Q: What does ωB97M-V//ωB97X-D3(BJ) give for the gas-phase ligand exchange NbF5 + SiH2Cl2 → NbHF4 + SiHCl2F?
A: The κ_Eck at 100 °C for the highest-lying TS is 1, the κ_Eck at 200 °C for the highest-lying TS is 1, the κ_Eck at 300 °C for the highest-lying TS is 1 and the κ_Eck at 400 °C for the highest-lying TS is 1.

Task: estimate the ωB97M-V//ωB97X-D3(BJ) result for SiH(CH3)3 + CH3OH → Si(CH3)3(OCH3) + H2 (gas-phase protonolysis).
Answer: κ_Eck at 100 °C for the highest-lying TS 1.7, κ_Eck at 200 °C for the highest-lying TS 1.4, κ_Eck at 300 °C for the highest-lying TS 1.2 and κ_Eck at 400 °C for the highest-lying TS 1.2

Task: estimate the ωB97M-V//ωB97X-D3(BJ) result for the gas-phase reaction Si(CH3)3(N(CH3)2) + Si(O)(OSiH3)3 → Si(CH2)(CH3)2(N(CH3)2) + Si(OH)(OSiH3)3 (second reactant: a molecular model of a non-bridging oxygen, which is an Si-O radical; surface modeled: silica).
Answer: κ_Eck at 100 °C for the highest-lying TS 1, κ_Eck at 200 °C for the highest-lying TS 1, κ_Eck at 300 °C for the highest-lying TS 1 and κ_Eck at 400 °C for the highest-lying TS 1

Task: estimate the ωB97M-V//ωB97X-D3(BJ) result for the vapor-phase conversion of Rh(CH2CHCH2)(CO)2 and AlCl3 into RhCl(CO)2 and Al(CH2CHCH2)Cl2 by exchange of ligands.
Answer: κ_Eck at 100 °C for the highest-lying TS 1, κ_Eck at 200 °C for the highest-lying TS 1, κ_Eck at 300 °C for the highest-lying TS 1 and κ_Eck at 400 °C for the highest-lying TS 1

Task: estimate the ωB97M-V//ωB97X-D3(BJ) result for the protonolysis channel of the gas-phase TaCl5 + (CH3)3CNH2 reaction leading to Ta((CH3)3CNH)Cl4 + HCl.
Answer: κ_Eck at 100 °C for the highest-lying TS 1.1, κ_Eck at 200 °C for the highest-lying TS 1, κ_Eck at 300 °C for the highest-lying TS 1 and κ_Eck at 400 °C for the highest-lying TS 1

Task: estimate the ωB97M-V//ωB97X-D3(BJ) result for the gas-phase abstraction reaction of H atoms with IrCl(CO)3 to give Ir(CO)3 and HCl.
Answer: κ_Eck at 100 °C for the highest-lying TS 1, κ_Eck at 200 °C for the highest-lying TS 1, κ_Eck at 300 °C for the highest-lying TS 1 and κ_Eck at 400 °C for the highest-lying TS 1

Q: What does ωB97M-V//ωB97X-D3(BJ) give for the gas-phase silylation reaction RhCl(PF3)2 + SiH4 → Rh(SiH3)(PF3)2 + HCl?
A: The κ_Eck at 100 °C for the highest-lying TS is 1, the κ_Eck at 200 °C for the highest-lying TS is 1, the κ_Eck at 300 °C for the highest-lying TS is 1 and the κ_Eck at 400 °C for the highest-lying TS is 1.

Q: What does ωB97M-V//ωB97X-D3(BJ) give for the gas-phase oxidative addition PtCl2(CO) + H2 → PtH2Cl2(CO)?
A: The κ_Eck at 100 °C for the highest-lying TS is 1, the κ_Eck at 200 °C for the highest-lying TS is 1, the κ_Eck at 300 °C for the highest-lying TS is 1 and the κ_Eck at 400 °C for the highest-lying TS is 1.

Q: What does ωB97M-V//ωB97X-D3(BJ) give for the gas-phase oxidative addition NbCp(CO)3 + NH3 → NbH(NH2)Cp(CO)3?
A: The κ_Eck at 100 °C for the highest-lying TS is 2.9, the κ_Eck at 200 °C for the highest-lying TS is 1.9, the κ_Eck at 300 °C for the highest-lying TS is 1.5 and the κ_Eck at 400 °C for the highest-lying TS is 1.4.

Q: What does ωB97M-V//ωB97X-D3(BJ) give for TiI4 + N2H4 → Ti(NH2NH)I3 + HI (gas-phase protonolysis)?
A: The κ_Eck at 100 °C for the highest-lying TS is 1, the κ_Eck at 200 °C for the highest-lying TS is 1, the κ_Eck at 300 °C for the highest-lying TS is 1 and the κ_Eck at 400 °C for the highest-lying TS is 1.

Q: What does ωB97M-V//ωB97X-D3(BJ) give for the vapor-phase conversion of SiCl4 and SiH3N(CH3)2 into SiCl3N(CH3)2 and SiH3Cl by exchange of ligands?
A: The κ_Eck at 100 °C for the highest-lying TS is 1, the κ_Eck at 200 °C for the highest-lying TS is 1, the κ_Eck at 300 °C for the highest-lying TS is 1 and the κ_Eck at 400 °C for the highest-lying TS is 1.

Q: What does ωB97M-V//ωB97X-D3(BJ) give for MoO2Cl2 + H2O2 → MoO2(OOH)Cl + HCl (gas-phase protonolysis)?
A: The κ_Eck at 100 °C for the highest-lying TS is 1.4, the κ_Eck at 200 °C for the highest-lying TS is 1.2, the κ_Eck at 300 °C for the highest-lying TS is 1.2 and the κ_Eck at 400 °C for the highest-lying TS is 1.1.

Task: estimate the ωB97M-V//ωB97X-D3(BJ) result for the gas-phase protolysis Rh(acac)3 + HI → Rh(acac)2I + Hacac (Hacac: acetylacetone (enol), acac: acetylacetonate).
Answer: κ_Eck at 100 °C for the highest-lying TS 1, κ_Eck at 200 °C for the highest-lying TS 1, κ_Eck at 300 °C for the highest-lying TS 1 and κ_Eck at 400 °C for the highest-lying TS 1

Q: What does ωB97M-V//ωB97X-D3(BJ) give for the gas-phase oxidative addition Rh(EtCp) + NH3 → RhH(EtCp)(NH2)?
A: The triplet-path quantum tunneling correction factor (Eckart method, highest TS, T = 100 °C) is 2.2, the triplet-path quantum tunneling correction factor (Eckart method, highest TS, T = 200 °C) is 1.6, the triplet-path quantum tunneling correction factor (Eckart method, highest TS, T = 300 °C) is 1.4 and the triplet-path quantum tunneling correction factor (Eckart method, highest TS, T = 400 °C) is 1.3.

Q: What does ωB97M-V//ωB97X-D3(BJ) give for the gas-phase oxidative addition WCp2 + CH4 → WH(CH3)Cp2?
A: The triplet-path quantum tunneling correction factor (Eckart method, highest TS, T = 100 °C) is 1.7, the triplet-path quantum tunneling correction factor (Eckart method, highest TS, T = 200 °C) is 1.4, the triplet-path quantum tunneling correction factor (Eckart method, highest TS, T = 300 °C) is 1.2 and the triplet-path quantum tunneling correction factor (Eckart method, highest TS, T = 400 °C) is 1.2.

Task: estimate the ωB97M-V//ωB97X-D3(BJ) result for the gas-phase reaction WCl5 + Si(OH)(OSiH3)3 → W(OH)Cl4 + SiCl(OSiH3)3 (second reactant: a molecular model of a lone silanol; surface modeled: silica).
Answer: κ_Eck at 100 °C for the highest-lying TS 1, κ_Eck at 200 °C for the highest-lying TS 1, κ_Eck at 300 °C for the highest-lying TS 1 and κ_Eck at 400 °C for the highest-lying TS 1